Relaxed structures from a DFT study of an adlayer of atomic Si on Rh(100)

They can include metastable forms and reference structures, such as a clean host or a free molecule. Learned potentials proposed many of the starting structures, and made any amorphous part.

A slab (Rh80Si), relaxed in rev-vdW-DF2 with the first 48 atoms held:
81
Lattice="10.7803 0 0 0 10.7803 0 0 0 25" pbc="T T F"
Rh 0 0 6
Rh 2.695 0 6
Rh 5.39 0 6
Rh 8.085 0 6
Rh 0 2.695 6
Rh 2.695 2.695 6
Rh 5.39 2.695 6
Rh 8.085 2.695 6
Rh 0 5.39 6
Rh 2.695 5.39 6
Rh 5.39 5.39 6
Rh 8.085 5.39 6
Rh 0 8.085 6
Rh 2.695 8.085 6
Rh 5.39 8.085 6
Rh 8.085 8.085 6
Rh 1.347 1.347 7.906
Rh 4.043 1.347 7.906
Rh 6.738 1.347 7.906
Rh 9.433 1.347 7.906
Rh 1.347 4.043 7.906
Rh 4.043 4.043 7.906
Rh 6.738 4.043 7.906
Rh 9.433 4.043 7.906
Rh 1.347 6.738 7.906
Rh 4.043 6.738 7.906
Rh 6.738 6.738 7.906
Rh 9.433 6.738 7.906
Rh 1.347 9.433 7.906
Rh 4.043 9.433 7.906
Rh 6.738 9.433 7.906
Rh 9.433 9.433 7.906
Rh 0 0 9.811
Rh 2.695 0 9.811
Rh 5.39 0 9.811
Rh 8.085 0 9.811
Rh 0 2.695 9.811
Rh 2.695 2.695 9.811
Rh 5.39 2.695 9.811
Rh 8.085 2.695 9.811
Rh 0 5.39 9.811
Rh 2.695 5.39 9.811
Rh 5.39 5.39 9.811
Rh 8.085 5.39 9.811
Rh 0 8.085 9.811
Rh 2.695 8.085 9.811
Rh 5.39 8.085 9.811
Rh 8.085 8.085 9.811
Rh 1.35 1.347 11.742
Rh 6.735 1.347 11.742
Rh 9.433 1.347 11.735
Rh 1.341 4.049 11.712
Rh 4.043 4.04 11.742
Rh 6.745 4.049 11.712
Rh 9.433 4.043 11.729
Rh 1.347 6.738 11.729
Rh 4.043 6.738 11.735
Rh 6.738 6.738 11.729
Rh 9.433 6.738 11.726
Rh 1.341 9.426 11.712
Rh 4.043 9.435 11.742
Rh 6.745 9.426 11.712
Rh 9.433 9.433 11.729
Rh 4.043 1.347 11.771
Rh 2.651 2.739 13.626
Rh 5.435 2.739 13.626
Rh 8.096 2.701 13.553
Rh 10.77 2.701 13.553
Rh 0.001 5.389 13.552
Rh 2.689 5.401 13.553
Rh 5.397 5.401 13.553
Rh 8.085 5.389 13.552
Rh 0.001 8.086 13.552
Rh 2.689 8.075 13.553
Rh 5.397 8.075 13.553
Rh 8.085 8.086 13.552
Rh 2.651 10.736 13.626
Rh 5.435 10.736 13.626
Rh 8.096 10.774 13.553
Rh 10.77 10.774 13.553
Si 4.043 1.347 14.889

A slab (Rh80Si3), relaxed in rev-vdW-DF2 with the first 48 atoms held:
83
Lattice="10.7803 0 0 0 10.7803 0 0 0 25" pbc="T T F"
Rh 0 0 6
Rh 2.695 0 6
Rh 5.39 0 6
Rh 8.085 0 6
Rh 0 2.695 6
Rh 2.695 2.695 6
Rh 5.39 2.695 6
Rh 8.085 2.695 6
Rh 0 5.39 6
Rh 2.695 5.39 6
Rh 5.39 5.39 6
Rh 8.085 5.39 6
Rh 0 8.085 6
Rh 2.695 8.085 6
Rh 5.39 8.085 6
Rh 8.085 8.085 6
Rh 1.347 1.347 7.906
Rh 4.043 1.347 7.906
Rh 6.738 1.347 7.906
Rh 9.433 1.347 7.906
Rh 1.347 4.043 7.906
Rh 4.043 4.043 7.906
Rh 6.738 4.043 7.906
Rh 9.433 4.043 7.906
Rh 1.347 6.738 7.906
Rh 4.043 6.738 7.906
Rh 6.738 6.738 7.906
Rh 9.433 6.738 7.906
Rh 1.347 9.433 7.906
Rh 4.043 9.433 7.906
Rh 6.738 9.433 7.906
Rh 9.433 9.433 7.906
Rh 0 0 9.811
Rh 2.695 0 9.811
Rh 5.39 0 9.811
Rh 8.085 0 9.811
Rh 0 2.695 9.811
Rh 2.695 2.695 9.811
Rh 5.39 2.695 9.811
Rh 8.085 2.695 9.811
Rh 0 5.39 9.811
Rh 2.695 5.39 9.811
Rh 5.39 5.39 9.811
Rh 8.085 5.39 9.811
Rh 0 8.085 9.811
Rh 2.695 8.085 9.811
Rh 5.39 8.085 9.811
Rh 8.085 8.085 9.811
Rh 1.345 1.347 11.742
Rh 6.741 1.347 11.742
Rh 1.341 4.049 11.68
Rh 4.043 4.045 11.742
Rh 6.744 4.049 11.68
Rh 9.433 4.042 11.734
Rh 1.348 6.738 11.734
Rh 6.737 6.738 11.734
Rh 9.433 6.738 11.727
Rh 1.341 9.426 11.68
Rh 4.043 9.43 11.742
Rh 6.744 9.426 11.68
Rh 9.433 9.433 11.734
Rh 4.043 1.347 11.763
Rh 9.433 1.347 11.763
Rh 4.043 6.738 11.763
Rh 8.092 5.397 13.546
Rh 10.773 5.397 13.545
Rh 8.092 8.078 13.545
Rh 10.773 8.078 13.546
Rh 0.032 2.744 13.614
Rh 2.668 2.722 13.606
Rh 5.417 2.722 13.606
Rh 8.053 2.743 13.614
Rh 2.647 5.358 13.614
Rh 5.438 5.358 13.614
Rh 2.647 8.117 13.614
Rh 5.439 8.117 13.614
Rh 0.032 10.732 13.614
Rh 8.053 10.732 13.614
Rh 2.668 10.753 13.606
Rh 5.417 10.753 13.606
Si 4.043 1.348 14.919
Si 9.433 1.347 14.889
Si 4.043 6.738 14.889

A slab (Rh80Si3), relaxed in rev-vdW-DF2 with the first 48 atoms held:
83
Lattice="10.7803 0 0 0 10.7803 0 0 0 25" pbc="T T F"
Rh 0 0 6
Rh 2.695 0 6
Rh 5.39 0 6
Rh 8.085 0 6
Rh 0 2.695 6
Rh 2.695 2.695 6
Rh 5.39 2.695 6
Rh 8.085 2.695 6
Rh 0 5.39 6
Rh 2.695 5.39 6
Rh 5.39 5.39 6
Rh 8.085 5.39 6
Rh 0 8.085 6
Rh 2.695 8.085 6
Rh 5.39 8.085 6
Rh 8.085 8.085 6
Rh 1.347 1.347 7.906
Rh 4.043 1.347 7.906
Rh 6.738 1.347 7.906
Rh 9.433 1.347 7.906
Rh 1.347 4.043 7.906
Rh 4.043 4.043 7.906
Rh 6.738 4.043 7.906
Rh 9.433 4.043 7.906
Rh 1.347 6.738 7.906
Rh 4.043 6.738 7.906
Rh 6.738 6.738 7.906
Rh 9.433 6.738 7.906
Rh 1.347 9.433 7.906
Rh 4.043 9.433 7.906
Rh 6.738 9.433 7.906
Rh 9.433 9.433 7.906
Rh 0 0 9.811
Rh 2.695 0 9.811
Rh 5.39 0 9.811
Rh 8.085 0 9.811
Rh 0 2.695 9.811
Rh 2.695 2.695 9.811
Rh 5.39 2.695 9.811
Rh 8.085 2.695 9.811
Rh 0 5.39 9.811
Rh 2.695 5.39 9.811
Rh 5.39 5.39 9.811
Rh 8.085 5.39 9.811
Rh 0 8.085 9.811
Rh 2.695 8.085 9.811
Rh 5.39 8.085 9.811
Rh 8.085 8.085 9.811
Rh 1.344 1.346 11.732
Rh 6.729 1.345 11.744
Rh 4.03 1.361 11.74
Rh 9.435 1.35 11.714
Rh 1.347 4.043 11.677
Rh 4.044 4.045 11.731
Rh 6.737 4.042 11.695
Rh 9.432 4.04 11.731
Rh 1.35 6.738 11.731
Rh 4.039 6.735 11.714
Rh 6.745 6.74 11.746
Rh 9.446 6.724 11.739
Rh 1.348 9.433 11.695
Rh 4.045 9.441 11.745
Rh 6.738 9.433 11.725
Rh 9.43 9.425 11.745
Rh 10.776 0.004 13.544
Rh 8.089 2.691 13.545
Rh 10.764 2.679 13.54
Rh 2.711 5.406 13.54
Rh 5.386 5.394 13.545
Rh 2.699 8.082 13.545
Rh 8.112 0.028 13.616
Rh 5.418 2.748 13.616
Rh 2.631 2.76 13.612
Rh 0.065 5.326 13.611
Rh 8.057 5.338 13.616
Rh 0.052 8.113 13.615
Rh 5.363 8.058 13.616
Rh 2.643 10.752 13.616
Rh 5.379 0.01 13.681
Rh 8.096 8.075 13.681
Si 3.984 1.406 14.914
Si 9.491 6.679 14.917
Si 6.738 9.433 14.976

A slab (Rh80Si3), relaxed in rev-vdW-DF2 with the first 48 atoms held:
83
Lattice="10.7803 0 0 0 10.7803 0 0 0 25" pbc="T T F"
Rh 0 0 6
Rh 2.695 0 6
Rh 5.39 0 6
Rh 8.085 0 6
Rh 0 2.695 6
Rh 2.695 2.695 6
Rh 5.39 2.695 6
Rh 8.085 2.695 6
Rh 0 5.39 6
Rh 2.695 5.39 6
Rh 5.39 5.39 6
Rh 8.085 5.39 6
Rh 0 8.085 6
Rh 2.695 8.085 6
Rh 5.39 8.085 6
Rh 8.085 8.085 6
Rh 1.347 1.347 7.906
Rh 4.043 1.347 7.906
Rh 6.738 1.347 7.906
Rh 9.433 1.347 7.906
Rh 1.347 4.043 7.906
Rh 4.043 4.043 7.906
Rh 6.738 4.043 7.906
Rh 9.433 4.043 7.906
Rh 1.347 6.738 7.906
Rh 4.043 6.738 7.906
Rh 6.738 6.738 7.906
Rh 9.433 6.738 7.906
Rh 1.347 9.433 7.906
Rh 4.043 9.433 7.906
Rh 6.738 9.433 7.906
Rh 9.433 9.433 7.906
Rh 0 0 9.811
Rh 2.695 0 9.811
Rh 5.39 0 9.811
Rh 8.085 0 9.811
Rh 0 2.695 9.811
Rh 2.695 2.695 9.811
Rh 5.39 2.695 9.811
Rh 8.085 2.695 9.811
Rh 0 5.39 9.811
Rh 2.695 5.39 9.811
Rh 5.39 5.39 9.811
Rh 8.085 5.39 9.811
Rh 0 8.085 9.811
Rh 2.695 8.085 9.811
Rh 5.39 8.085 9.811
Rh 8.085 8.085 9.811
Rh 1.347 1.347 11.722
Rh 4.03 1.347 11.694
Rh 6.737 1.348 11.74
Rh 9.445 1.348 11.692
Rh 1.347 4.045 11.734
Rh 4.05 4.035 11.718
Rh 9.426 4.036 11.718
Rh 4.026 6.738 11.705
Rh 6.737 6.738 11.742
Rh 9.45 6.738 11.703
Rh 1.347 9.43 11.734
Rh 4.05 9.44 11.717
Rh 9.426 9.44 11.719
Rh 6.737 4.041 11.762
Rh 1.347 6.738 11.763
Rh 6.737 9.434 11.762
Rh 0.006 0.019 13.545
Rh 2.69 0.017 13.544
Rh 0.006 2.677 13.544
Rh 2.69 2.676 13.544
Rh 5.346 0.026 13.612
Rh 8.133 0.025 13.612
Rh 5.345 2.671 13.612
Rh 8.132 2.668 13.612
Rh 2.727 5.35 13.615
Rh 5.361 5.417 13.608
Rh 8.117 5.415 13.608
Rh 10.748 5.351 13.615
Rh 2.728 8.124 13.615
Rh 5.36 8.06 13.609
Rh 8.116 8.058 13.608
Rh 10.749 8.126 13.615
Si 6.74 4.032 14.906
Si 1.347 6.738 14.898
Si 6.739 9.444 14.906

A slab (Rh80Si3), relaxed in rev-vdW-DF2 with the first 48 atoms held:
83
Lattice="10.7803 0 0 0 10.7803 0 0 0 25" pbc="T T F"
Rh 0 0 6
Rh 2.695 0 6
Rh 5.39 0 6
Rh 8.085 0 6
Rh 0 2.695 6
Rh 2.695 2.695 6
Rh 5.39 2.695 6
Rh 8.085 2.695 6
Rh 0 5.39 6
Rh 2.695 5.39 6
Rh 5.39 5.39 6
Rh 8.085 5.39 6
Rh 0 8.085 6
Rh 2.695 8.085 6
Rh 5.39 8.085 6
Rh 8.085 8.085 6
Rh 1.347 1.347 7.906
Rh 4.043 1.347 7.906
Rh 6.738 1.347 7.906
Rh 9.433 1.347 7.906
Rh 1.347 4.043 7.906
Rh 4.043 4.043 7.906
Rh 6.738 4.043 7.906
Rh 9.433 4.043 7.906
Rh 1.347 6.738 7.906
Rh 4.043 6.738 7.906
Rh 6.738 6.738 7.906
Rh 9.433 6.738 7.906
Rh 1.347 9.433 7.906
Rh 4.043 9.433 7.906
Rh 6.738 9.433 7.906
Rh 9.433 9.433 7.906
Rh 0 0 9.811
Rh 2.695 0 9.811
Rh 5.39 0 9.811
Rh 8.085 0 9.811
Rh 0 2.695 9.811
Rh 2.695 2.695 9.811
Rh 5.39 2.695 9.811
Rh 8.085 2.695 9.811
Rh 0 5.39 9.811
Rh 2.695 5.39 9.811
Rh 5.39 5.39 9.811
Rh 8.085 5.39 9.811
Rh 0 8.085 9.811
Rh 2.695 8.085 9.811
Rh 5.39 8.085 9.811
Rh 8.085 8.085 9.811
Rh 1.34 1.342 11.72
Rh 4.046 1.347 11.732
Rh 6.752 1.337 11.711
Rh 4.051 4.035 11.744
Rh 6.729 4.047 11.714
Rh 9.427 4.035 11.72
Rh 1.36 4.055 11.731
Rh 1.34 6.746 11.744
Rh 4.037 6.732 11.746
Rh 6.741 6.744 11.709
Rh 9.432 6.741 11.732
Rh 1.352 9.424 11.714
Rh 4.049 9.437 11.709
Rh 6.728 9.423 11.707
Rh 9.422 9.447 11.711
Rh 9.435 1.35 11.763
Rh 8.079 5.402 13.543
Rh 5.399 8.094 13.544
Rh 8.063 8.079 13.541
Rh 2.707 10.774 13.543
Rh 5.383 10.758 13.541
Rh 5.433 2.64 13.606
Rh 0.036 2.731 13.611
Rh 2.683 2.651 13.612
Rh 8.063 2.741 13.612
Rh 5.438 5.413 13.617
Rh 10.736 5.378 13.612
Rh 2.718 8.133 13.617
Rh 10.726 8.128 13.606
Rh 8.044 10.739 13.617
Rh 0.046 10.758 13.612
Rh 2.691 5.387 13.695
Si 9.427 1.342 14.895
Si 4.095 4.001 14.932
Si 1.306 6.79 14.932

A slab (Rh80Si6), relaxed in rev-vdW-DF2 with the first 48 atoms held:
86
Lattice="10.7803 0 0 0 10.7803 0 0 0 25" pbc="T T F"
Rh 0 0 6
Rh 2.695 0 6
Rh 5.39 0 6
Rh 8.085 0 6
Rh 0 2.695 6
Rh 2.695 2.695 6
Rh 5.39 2.695 6
Rh 8.085 2.695 6
Rh 0 5.39 6
Rh 2.695 5.39 6
Rh 5.39 5.39 6
Rh 8.085 5.39 6
Rh 0 8.085 6
Rh 2.695 8.085 6
Rh 5.39 8.085 6
Rh 8.085 8.085 6
Rh 1.347 1.347 7.906
Rh 4.043 1.347 7.906
Rh 6.738 1.347 7.906
Rh 9.433 1.347 7.906
Rh 1.347 4.043 7.906
Rh 4.043 4.043 7.906
Rh 6.738 4.043 7.906
Rh 9.433 4.043 7.906
Rh 1.347 6.738 7.906
Rh 4.043 6.738 7.906
Rh 6.738 6.738 7.906
Rh 9.433 6.738 7.906
Rh 1.347 9.433 7.906
Rh 4.043 9.433 7.906
Rh 6.738 9.433 7.906
Rh 9.433 9.433 7.906
Rh 0 0 9.811
Rh 2.695 0 9.811
Rh 5.39 0 9.811
Rh 8.085 0 9.811
Rh 0 2.695 9.811
Rh 2.695 2.695 9.811
Rh 5.39 2.695 9.811
Rh 8.085 2.695 9.811
Rh 0 5.39 9.811
Rh 2.695 5.39 9.811
Rh 5.39 5.39 9.811
Rh 8.085 5.39 9.811
Rh 0 8.085 9.811
Rh 2.695 8.085 9.811
Rh 5.39 8.085 9.811
Rh 8.085 8.085 9.811
Rh 4.043 1.348 11.699
Rh 9.433 1.348 11.699
Rh 4.043 4.038 11.745
Rh 9.433 4.038 11.745
Rh 1.348 4.057 11.719
Rh 6.738 4.057 11.719
Rh 1.347 6.738 11.726
Rh 4.043 6.738 11.653
Rh 6.737 6.738 11.726
Rh 9.433 6.738 11.653
Rh 1.347 9.419 11.719
Rh 4.042 9.438 11.745
Rh 6.737 9.418 11.72
Rh 9.432 9.438 11.745
Rh 1.347 1.348 11.762
Rh 6.737 1.348 11.762
Rh 2.725 5.426 13.585
Rh 5.363 5.428 13.584
Rh 8.114 5.425 13.585
Rh 10.753 5.428 13.584
Rh 2.723 8.049 13.584
Rh 5.361 8.049 13.584
Rh 8.114 8.048 13.585
Rh 10.753 8.05 13.584
Rh 2.695 2.704 13.67
Rh 5.387 2.707 13.671
Rh 8.086 2.704 13.67
Rh 10.777 2.706 13.671
Rh 2.696 10.771 13.671
Rh 5.388 10.771 13.671
Rh 8.087 10.772 13.67
Rh 10.778 10.771 13.671
Si 4.042 1.348 15.029
Si 9.433 1.348 15.03
Si 1.348 4.135 14.962
Si 6.738 4.134 14.962
Si 1.349 9.342 14.964
Si 6.739 9.342 14.96

A slab (Rh80Si6), relaxed in rev-vdW-DF2 with the first 48 atoms held:
86
Lattice="10.7803 0 0 0 10.7803 0 0 0 25" pbc="T T F"
Rh 0 0 6
Rh 2.695 0 6
Rh 5.39 0 6
Rh 8.085 0 6
Rh 0 2.695 6
Rh 2.695 2.695 6
Rh 5.39 2.695 6
Rh 8.085 2.695 6
Rh 0 5.39 6
Rh 2.695 5.39 6
Rh 5.39 5.39 6
Rh 8.085 5.39 6
Rh 0 8.085 6
Rh 2.695 8.085 6
Rh 5.39 8.085 6
Rh 8.085 8.085 6
Rh 1.347 1.347 7.906
Rh 4.043 1.347 7.906
Rh 6.738 1.347 7.906
Rh 9.433 1.347 7.906
Rh 1.347 4.043 7.906
Rh 4.043 4.043 7.906
Rh 6.738 4.043 7.906
Rh 9.433 4.043 7.906
Rh 1.347 6.738 7.906
Rh 4.043 6.738 7.906
Rh 6.738 6.738 7.906
Rh 9.433 6.738 7.906
Rh 1.347 9.433 7.906
Rh 4.043 9.433 7.906
Rh 6.738 9.433 7.906
Rh 9.433 9.433 7.906
Rh 0 0 9.811
Rh 2.695 0 9.811
Rh 5.39 0 9.811
Rh 8.085 0 9.811
Rh 0 2.695 9.811
Rh 2.695 2.695 9.811
Rh 5.39 2.695 9.811
Rh 8.085 2.695 9.811
Rh 0 5.39 9.811
Rh 2.695 5.39 9.811
Rh 5.39 5.39 9.811
Rh 8.085 5.39 9.811
Rh 0 8.085 9.811
Rh 2.695 8.085 9.811
Rh 5.39 8.085 9.811
Rh 8.085 8.085 9.811
Rh 4.034 1.339 11.698
Rh 9.435 1.345 11.715
Rh 1.344 1.353 11.744
Rh 4.046 4.037 11.744
Rh 6.735 4.045 11.715
Rh 1.357 4.051 11.698
Rh 1.347 6.737 11.732
Rh 4.036 6.744 11.673
Rh 6.744 6.734 11.744
Rh 9.441 6.747 11.698
Rh 1.354 9.426 11.673
Rh 4.043 9.433 11.732
Rh 6.729 9.424 11.698
Rh 9.427 9.436 11.744
Rh 6.736 1.346 11.764
Rh 9.434 4.044 11.764
Rh 2.695 8.085 13.528
Rh 2.733 5.433 13.592
Rh 5.367 5.413 13.592
Rh 5.347 8.047 13.592
Rh 0.043 8.123 13.592
Rh 2.657 10.737 13.592
Rh 0.023 10.757 13.592
Rh 0.011 2.704 13.672
Rh 2.695 2.695 13.653
Rh 5.379 2.686 13.672
Rh 8.085 2.695 13.684
Rh 0.019 5.409 13.656
Rh 8.094 5.401 13.673
Rh 8.085 8.085 13.653
Rh 5.371 10.761 13.656
Rh 8.076 10.769 13.672
Si 3.989 1.296 14.994
Si 9.474 1.306 14.998
Si 1.401 4.093 14.994
Si 6.696 4.084 14.998
Si 9.484 6.791 14.994
Si 6.687 9.379 14.994

A slab (Rh80Si6), relaxed in rev-vdW-DF2 with the first 48 atoms held:
86
Lattice="10.7803 0 0 0 10.7803 0 0 0 25" pbc="T T F"
Rh 0 0 6
Rh 2.695 0 6
Rh 5.39 0 6
Rh 8.085 0 6
Rh 0 2.695 6
Rh 2.695 2.695 6
Rh 5.39 2.695 6
Rh 8.085 2.695 6
Rh 0 5.39 6
Rh 2.695 5.39 6
Rh 5.39 5.39 6
Rh 8.085 5.39 6
Rh 0 8.085 6
Rh 2.695 8.085 6
Rh 5.39 8.085 6
Rh 8.085 8.085 6
Rh 1.347 1.347 7.906
Rh 4.043 1.347 7.906
Rh 6.738 1.347 7.906
Rh 9.433 1.347 7.906
Rh 1.347 4.043 7.906
Rh 4.043 4.043 7.906
Rh 6.738 4.043 7.906
Rh 9.433 4.043 7.906
Rh 1.347 6.738 7.906
Rh 4.043 6.738 7.906
Rh 6.738 6.738 7.906
Rh 9.433 6.738 7.906
Rh 1.347 9.433 7.906
Rh 4.043 9.433 7.906
Rh 6.738 9.433 7.906
Rh 9.433 9.433 7.906
Rh 0 0 9.811
Rh 2.695 0 9.811
Rh 5.39 0 9.811
Rh 8.085 0 9.811
Rh 0 2.695 9.811
Rh 2.695 2.695 9.811
Rh 5.39 2.695 9.811
Rh 8.085 2.695 9.811
Rh 0 5.39 9.811
Rh 2.695 5.39 9.811
Rh 5.39 5.39 9.811
Rh 8.085 5.39 9.811
Rh 0 8.085 9.811
Rh 2.695 8.085 9.811
Rh 5.39 8.085 9.811
Rh 8.085 8.085 9.811
Rh 1.347 1.347 11.678
Rh 4.043 1.347 11.745
Rh 6.738 1.348 11.676
Rh 9.431 1.347 11.746
Rh 1.347 4.044 11.745
Rh 4.043 4.043 11.717
Rh 6.738 4.042 11.745
Rh 9.433 4.043 11.716
Rh 1.348 6.737 11.676
Rh 4.041 6.738 11.746
Rh 6.738 6.738 11.678
Rh 9.433 6.738 11.745
Rh 1.347 9.431 11.746
Rh 4.042 9.433 11.716
Rh 6.737 9.434 11.746
Rh 9.432 9.433 11.716
Rh 0.024 0.022 13.601
Rh 2.673 0.023 13.598
Rh 0.022 2.672 13.6
Rh 2.671 2.672 13.6
Rh 5.415 5.413 13.601
Rh 8.063 5.413 13.598
Rh 5.412 8.062 13.6
Rh 8.062 8.063 13.599
Rh 5.392 0.003 13.654
Rh 8.081 0.003 13.654
Rh 5.392 2.69 13.654
Rh 8.081 2.693 13.655
Rh 0.002 5.393 13.655
Rh 2.69 5.394 13.655
Rh 0.001 8.081 13.653
Rh 2.69 8.083 13.655
Si 6.737 1.348 15.032
Si 4.043 4.044 14.97
Si 9.433 4.042 14.973
Si 1.346 6.738 15.033
Si 4.043 9.432 14.971
Si 9.433 9.434 14.972

A slab (Rh80Si6), relaxed in rev-vdW-DF2 with the first 48 atoms held:
86
Lattice="10.7803 0 0 0 10.7803 0 0 0 25" pbc="T T F"
Rh 0 0 6
Rh 2.695 0 6
Rh 5.39 0 6
Rh 8.085 0 6
Rh 0 2.695 6
Rh 2.695 2.695 6
Rh 5.39 2.695 6
Rh 8.085 2.695 6
Rh 0 5.39 6
Rh 2.695 5.39 6
Rh 5.39 5.39 6
Rh 8.085 5.39 6
Rh 0 8.085 6
Rh 2.695 8.085 6
Rh 5.39 8.085 6
Rh 8.085 8.085 6
Rh 1.347 1.347 7.906
Rh 4.043 1.347 7.906
Rh 6.738 1.347 7.906
Rh 9.433 1.347 7.906
Rh 1.347 4.043 7.906
Rh 4.043 4.043 7.906
Rh 6.738 4.043 7.906
Rh 9.433 4.043 7.906
Rh 1.347 6.738 7.906
Rh 4.043 6.738 7.906
Rh 6.738 6.738 7.906
Rh 9.433 6.738 7.906
Rh 1.347 9.433 7.906
Rh 4.043 9.433 7.906
Rh 6.738 9.433 7.906
Rh 9.433 9.433 7.906
Rh 0 0 9.811
Rh 2.695 0 9.811
Rh 5.39 0 9.811
Rh 8.085 0 9.811
Rh 0 2.695 9.811
Rh 2.695 2.695 9.811
Rh 5.39 2.695 9.811
Rh 8.085 2.695 9.811
Rh 0 5.39 9.811
Rh 2.695 5.39 9.811
Rh 5.39 5.39 9.811
Rh 8.085 5.39 9.811
Rh 0 8.085 9.811
Rh 2.695 8.085 9.811
Rh 5.39 8.085 9.811
Rh 8.085 8.085 9.811
Rh 4.042 1.339 11.723
Rh 1.332 1.35 11.68
Rh 6.753 1.35 11.678
Rh 4.042 4.023 11.712
Rh 9.433 4.029 11.693
Rh 1.36 4.053 11.713
Rh 6.724 4.054 11.714
Rh 1.346 6.732 11.706
Rh 6.738 6.733 11.704
Rh 9.433 6.748 11.739
Rh 1.352 9.425 11.735
Rh 4.043 9.438 11.725
Rh 6.734 9.425 11.735
Rh 9.433 9.454 11.718
Rh 9.433 1.353 11.753
Rh 4.042 6.734 11.762
Rh 2.68 0.025 13.584
Rh 5.406 0.023 13.584
Rh 0.04 2.744 13.591
Rh 2.667 2.652 13.581
Rh 5.418 2.652 13.58
Rh 8.046 2.744 13.588
Rh 8.112 5.372 13.584
Rh 10.753 5.372 13.584
Rh 0.068 0.022 13.682
Rh 8.017 0.024 13.68
Rh 2.686 5.361 13.666
Rh 5.399 5.362 13.666
Rh 0.002 8.084 13.658
Rh 2.687 8.082 13.682
Rh 5.397 8.079 13.681
Rh 8.08 8.085 13.656
Si 9.431 1.453 14.936
Si 4.044 3.945 14.96
Si 1.312 6.688 15.002
Si 6.775 6.688 15.004
Si 9.432 9.438 14.988
Si 4.044 9.501 14.971

A slab (Rh80Si9), relaxed in rev-vdW-DF2 with the first 48 atoms held:
89
Lattice="10.7803 0 0 0 10.7803 0 0 0 25" pbc="T T F"
Rh 0 0 6
Rh 2.695 0 6
Rh 5.39 0 6
Rh 8.085 0 6
Rh 0 2.695 6
Rh 2.695 2.695 6
Rh 5.39 2.695 6
Rh 8.085 2.695 6
Rh 0 5.39 6
Rh 2.695 5.39 6
Rh 5.39 5.39 6
Rh 8.085 5.39 6
Rh 0 8.085 6
Rh 2.695 8.085 6
Rh 5.39 8.085 6
Rh 8.085 8.085 6
Rh 1.347 1.347 7.906
Rh 4.043 1.347 7.906
Rh 6.738 1.347 7.906
Rh 9.433 1.347 7.906
Rh 1.347 4.043 7.906
Rh 4.043 4.043 7.906
Rh 6.738 4.043 7.906
Rh 9.433 4.043 7.906
Rh 1.347 6.738 7.906
Rh 4.043 6.738 7.906
Rh 6.738 6.738 7.906
Rh 9.433 6.738 7.906
Rh 1.347 9.433 7.906
Rh 4.043 9.433 7.906
Rh 6.738 9.433 7.906
Rh 9.433 9.433 7.906
Rh 0 0 9.811
Rh 2.695 0 9.811
Rh 5.39 0 9.811
Rh 8.085 0 9.811
Rh 0 2.695 9.811
Rh 2.695 2.695 9.811
Rh 5.39 2.695 9.811
Rh 8.085 2.695 9.811
Rh 0 5.39 9.811
Rh 2.695 5.39 9.811
Rh 5.39 5.39 9.811
Rh 8.085 5.39 9.811
Rh 0 8.085 9.811
Rh 2.695 8.085 9.811
Rh 5.39 8.085 9.811
Rh 8.085 8.085 9.811
Rh 1.347 1.347 11.748
Rh 4.043 1.347 11.68
Rh 9.433 1.347 11.681
Rh 1.347 4.043 11.68
Rh 4.047 4.047 11.744
Rh 6.738 4.042 11.678
Rh 9.429 4.047 11.745
Rh 4.042 6.738 11.678
Rh 6.738 6.738 11.747
Rh 9.433 6.738 11.678
Rh 1.347 9.433 11.681
Rh 4.047 9.428 11.745
Rh 6.738 9.433 11.678
Rh 9.429 9.429 11.745
Rh 6.738 1.347 11.753
Rh 1.347 6.738 11.753
Rh 5.391 5.391 13.645
Rh 8.084 5.391 13.645
Rh 5.391 8.084 13.645
Rh 8.085 8.085 13.645
Rh 2.697 2.697 13.683
Rh 5.386 2.701 13.651
Rh 8.089 2.701 13.651
Rh 10.778 2.697 13.687
Rh 2.701 5.386 13.651
Rh 10.775 5.386 13.651
Rh 2.701 8.089 13.651
Rh 10.775 8.089 13.651
Rh 2.698 10.778 13.686
Rh 5.386 10.775 13.651
Rh 8.089 10.775 13.651
Rh 10.778 10.778 13.69
Si 6.737 4.051 15.017
Si 4.051 6.737 15.017
Si 9.425 6.737 15.017
Si 6.737 9.425 15.017
Si 4.117 1.348 15.069
Si 9.356 1.348 15.069
Si 1.348 4.117 15.069
Si 1.348 9.357 15.069
Si 1.35 1.349 15.326
